Simulation summary

compound  symmetry  system  theory  ΔE_f [eV]
Ge7SSe2Te4  Cm, monoclinic  neutral selenium monovacancy (V_{Se}) (6-fold site), 42-atom supercell, referenced to the pure elements  PBEsol  2.46